First-principles data

SnBeAg2S4 (I-4), carriers: electrons by a model fitted to full electron-phonon transport (PBEsol, on bands fitted to HSE06's) -> best power factor with electrons, as a mean over directions, by a model fitted to full matrix elements 6.0 μW/(cm K²)
CdGaAlS4 (I-4) by a model fitted to full electron-phonon transport (PBEsol, on bands fitted to HSE06's) -> best power factor with electrons, as a mean over directions, by a model fitted to full matrix elements 3.8 μW/(cm K²)